Simulation summary

* Ru monomer on W(110) with a quarter of the first-layer atoms replaced by Co: RPBE (remark: the same calculation in r2SCAN+rVV10 missed its lab check on metal adatoms; the added element's arrangement is assumed) adsorption energy from the free atom (negative if bound) -6.124 eV
* isolated Cu adatom on F-passivated Si(111) with one F per top-layer Si atom: r2SCAN+rVV10 (remark: this method missed its lab check on metal adatoms; the adatom is metastable, as it's lower once it enters or rearranges the surface; may depend on the cell and k-mesh; an idealized termination) adsorption energy from the free atom (negative if bound) -1.195 eV
* a single Mo adatom on Cu(110) under 1.5% of biaxial compression: DFT (PBEsol) (remark: the same calculation in r2SCAN+rVV10 missed its lab check on metal adatoms; the adatom is metastable, as it's lower once it enters or rearranges the surface; functionals disagree on its spin) adsorption energy from the free atom (negative if bound) -3.663 eV
* isolated Cu atom on Ru(0001) precovered with 1/4 monolayer of N: RPBE (remark: the same calculation in r2SCAN+rVV10 missed its lab check on metal adatoms; the added element's arrangement is assumed) adsorption energy from the free atom (negative if bound) -2.394 eV
* tin adatom on silver (111): r2SCAN+rVV10 (remark: this method missed its lab check on metal adatoms) adsorption energy from the free atom (negative if bound) -2.961 eV
* a single W adatom on Pt(111): DFT (PBEsol) (remark: the same calculation in r2SCAN+rVV10 missed its lab check on metal adatoms) adsorption energy from the free atom (negative if bound) -7.061 eV
* silver adatom on cobalt (0001): r2SCAN+rVV10 (remark: this method missed its lab check on metal adatoms) adsorption energy from the free atom (negative if bound) -2.831 eV
* individual Mo ad-atom on Mo(110) whose topmost layer has one in four atoms replaced by Ni: RPBE (remark: the same calculation in r2SCAN+rVV10 missed its lab check on metal adatoms; the added element's arrangement is assumed) adsorption energy from the free atom (negative if bound) -4.740 eV
* individual Ir ad-atom on Ir(111) whose topmost layer has one in four atoms replaced by Si: DFT (PBEsol) (remark: the same calculation in r2SCAN+rVV10 missed its lab check on metal adatoms; the added element's arrangement is assumed) adsorption energy from the free atom (negative if bound) -6.944 eV
* Cu/W(2 ML)/Ta(110) (single adatom, pseudomorphic film): RPBE (remark: the same calculation in r2SCAN+rVV10 missed its lab check on metal adatoms; the added element's arrangement is assumed) adsorption energy from the free atom (negative if bound) -3.028 eV
* copper adatom on rhodium (100): r2SCAN+rVV10 (remark: this method missed its lab check on metal adatoms; the program warned about an electronic state) adsorption energy from the free atom (negative if bound) -3.979 eV
* individual Ni atom on an uncovered GaN(10-10) substrate: HSE06+D3(BJ)//r2SCAN+rVV10 (remark: the same calculation in r2SCAN+rVV10 missed its lab check on metal adatoms; functionals disagree on its spin) adsorption energy from the free atom (negative if bound) -2.474 eV
* individual Hf atom on an uncovered TiN(100) substrate: RPBE (remark: the same calculation in r2SCAN+rVV10 missed its lab check on metal adatoms; the program warned about an electronic state) adsorption energy from the free atom (negative if bound) -3.008 eV